VNbO4 (P-4m2), at 6 GPa by SCAN -> density of states within about 0.2 eV of the Fermi level 0.041 states/eV per atom, spin polarisation near the Fermi level 67.06 %, largest spin moment on one atom 1.817 μB
AlGaLi₂O₄ (C2/m, #12), biaxially strained by +3% in the (001) plane by DFT-LDA -> theoretical smallest direct gap 4.965 eV
InAgI₂, 2D sheet, -1.6% uniaxial strain along the shortest lattice vector by MACE-MPA-0 (machine-learned potential) -> energy relative to the unstrained cell 0.485 meV/atom, uniaxial stress, positive in tension -0.191 N/m
Sn₃MoS₈ (R3̄m, #166), biaxially strained by -1.2% in the (112̄0) plane by GGA-PBE -> volume 23.7 Å³/atom
InGaO3 (Cm), +2% uniaxial strain along [010] by GGA-PBE -> mean electron mass 0.17 m_e
SnMg₂GeO₆ (R3, #146), +2.25% [0001]/[112̄0] shear strain by GGA-PBE -> theoretical smallest direct gap 3.113 eV
GeSi₂ (Imm2, #44) by r²SCAN (remark: without LO-TO splitting) -> top optical phonon 486 cm-1
Bi₂Sb₂P₃I₃ (Cm, #8) by PBE+D3(BJ) -> density of states within about 0.2 eV of the Fermi level 0.328 states/eV per atom
TiZrSiGe (Pm, #6), uniaxial strain ∥ [010]: +1.6%, transverse dimensions constant by r²SCAN -> density of states within about 0.4 eV of the Fermi level 0.377 states/eV per atom
WTiGe (P6̄2m, #189), biaxially strained by +0.5% in the (112̄0) plane by MACE-MPA-0 (machine-learned potential) -> energy relative to the unstrained cell 0.685 meV/atom, mean in-plane stress, positive in tension 1.377 GPa
gallium arsenide (GaAs), biaxially strained by -1.6% in the (001) plane by HSE06@PBE -> theoretical smallest direct gap 0.961 eV; vs expt.: unstrained GaAs (sphalerite, F-43m): band gap 1.43 eV (at Γ)
aluminum monoxycarbide (Al₂CO) (P6̄m2, #187), under 9 GPa by r²SCAN (remark: without LO-TO splitting) -> top optical phonon 822 cm-1
SnGeO₄ (Pmn2₁, #31) by rigid-ion Morse (force field) -> volume 10.6 Å³/atom
CaMoSe2Cl (I-4m2) by DFT-LDA -> density of states within about 0.2 eV of the Fermi level 0.558 states/eV per atom
MgGeO₂ (C2/m, #12) by rev-vdW-DF2 -> mean distance from the Mg site to its 4 nearest neighbours 2.124 Å
SnGeSi2O8 (Imm2), +1% biaxial strain in the (010) plane by rigid-ion Morse (force field) -> volume 9.7 Å³/atom